Calculated properties

crystal & system & functional & remark & result \\
\hline
Nb in place of one Si atom 3.0 Å below the Si-terminated NiSi2(111) surface & - & r²SCAN+rVV10 on rescaled rev-vdW-DF2 geometries & the same calculation in rev-vdW-DF2 missed its lab check on pure metals & energy to replace one silicon atom with niobium using the elemental solids as reservoirs 0.63 eV; segregation energy E_seg with respect to the same type of site at a depth of 4.6 Å (negative if this site is favoured) -0.24 eV \\
c-CH2CH2CHCHCH/Rh(211) & - & RPBE//rev-vdW-DF2 & the same calculation in rev-vdW-DF2 missed its lab check & E_f (vs. CH4(g), H2(g)) 4.86 eV \\
MoO2F2(ads) → MoOF2(ads) + O(ads) on the Mo(111) surface & - & rev-vdW-DF2 & this method missed its lab check & ETS − EIS, with the adsorbed reactant as initial state 0.71 eV; TS energy vs. gas-phase reactant -4.78 eV \\
otherwise H-covered Ge(110) & reaction SiH4(g) → SiH3* + H* (dissociative adsorption) at two bonded surface atoms (bare Ge and bare Ge), 1.36 nm² cell & r²SCAN+rVV10 & - & ZPE contribution to the surface reaction barrier Ea, referenced to the adsorbed reactant -0.02 eV; ΔZPE of the transition state relative to the separated reactants 0.01 eV; ΔZPE_ads before reaction 0.03 eV; ZPE correction to the reaction energy, separated reactants → product 0.05 eV \\